Computed values

Q: What does TASK give for Ba2Se3(0 1 0) surface in #2 (19.6 Å thick film)?
A: The electron affinity (EA) is 1.04 eV.